Calculated properties

When tetrakis(dimethylamido)hafnium adsorbed on a full inhibitor layer of butanoic acid (bound by nPrCOOH + OH* → C4H7O2* + H2O; 3.4 per nm²), less one molecule per cell, on amorphous SiO₂ surface with an OH density of 4.1 nm⁻² (in-plane cell area 1.45 nm², pressure of the gas 10 Pa) is calculated with transition-state theory on HSE06-D3(BJ)//r²SCAN+rVV10 (remark: not checked against measurements; one patch of a glass that a learned potential made; the slab has a lower form; with estimated vibrations), the log10 of the equilibrium fractional coverage by the intact molecule, ignoring reactions (250 °C) is -10.5. We ran transition-state theory on r²SCAN+rVV10 on (2,4-dimethylpentadienyl)(ethylcyclopentadienyl)ruthenium adsorbed on β-Si3N4(0001) with 6.0 OH and 6.0 NH per nm² (1.50 nm² cell, gas at 10 Pa) (remark: not checked against measurements; the slab has a lower form) and found that its log10 of the equilibrium fractional coverage by the intact molecule, ignoring reactions (250 °C) is -5.3. When tetrakis(ethylmethylamido)hafnium adsorbed on clean, unfunctionalized surface of amorphous HfO₂ (in-plane cell area 1.19 nm², pressure of the gas 10 Pa) is calculated with transition-state theory on HSE06-D3(BJ)//r²SCAN+rVV10 (remark: not checked against measurements; crowded by its periodic images; one patch of a glass that a learned potential made; the adsorbed molecule has a nearly broken bond), the log10 of the equilibrium fractional coverage by the intact molecule, ignoring reactions (250 °C) is 0.0. When trichloro(cyclopentadienyl)hafnium adsorbed on a full inhibitor layer of (dimethylamino)trimethylsilane (bound by SiMe3(NMe2) → SiC5H14N* + ½ H2; 1.9 per nm²), less one molecule per cell, on bare ruthenium(0001) (in-plane cell area 1.57 nm², pressure of the gas 10 Pa) is calculated with transition-state theory on rev-vdW-DF2//r²SCAN+rVV10 (remark: not checked against measurements; with estimated vibrations), the log10 of the equilibrium fractional coverage by the intact molecule, ignoring reactions (250 °C) is 0.0. When tetrakis(dimethylamido)hafnium adsorbed on a full inhibitor layer of acetylacetone (enol) (bound by Hacac → C5H7O2* + ½ H2; 2.7 per nm²), less one molecule per cell, on bare W(110) (1.48 nm² cell, gas at 10 Pa) is calculated with transition-state theory on r²SCAN+rVV10 (remark: not checked against measurements; with estimated vibrations), the log10 of the equilibrium fractional coverage by the intact molecule, ignoring reactions (250 °C) is -7.2.